DFT results

Within EAM (force field), Fe7Pd (R-3m) (remark: without LO-TO splitting) is found to have a highest zone-center phonon frequency of 271 cm⁻¹.